bare W(110), reaction [C3H5O]* + MoCl5 → Cl* + [C3H5O]MoCl4 at a full inhibitor layer of acetone (bound by acetone → C3H5O* + ½ H2; 4.7 per nm²), 1.48 nm² cell, gas at 10 Pa; transition-state theory on rev-vdW-DF2//r²SCAN+rVV10 (remark: not checked against measurements; each molecule is taken to wait as the bound ion; from a constrained structure, not a true saddle; the adsorbed precursor is ionized, so this holds only at about one per cell; the top may be a constrained point on the way into the layer; with estimated vibrations); log10 of the net rate per site in s⁻¹ at 250 °C, ignoring competing reactions: -1.3; log10 of the net rate per site in s⁻¹ at 400 °C, ignoring competing reactions: -0.6; log10 of the net rate per site in s⁻¹ at 550 °C, ignoring competing reactions: -0.6
a-Si3N4 with 4.3 NH2/nm² and 4.3 NH/nm², bis(cyclopentadienyl)dihydridomolybdenum adsorbed on a full inhibitor layer of acetic acid (bound by AcOH + NH2* → C2H3O2* + NH3; 4.3 per nm²), less one molecule per cell,, surface cell area 1.16 nm², p = 10 Pa; transition-state theory on ωB97M-V//r²SCAN+rVV10 (remark: not checked against measurements; one patch of a glass that a learned potential made; the slab has a lower form; with estimated vibrations); log10(equilibrium coverage) of the molecularly adsorbed species at 250 °C, as a fraction of sites and with reactions neglected: -4.2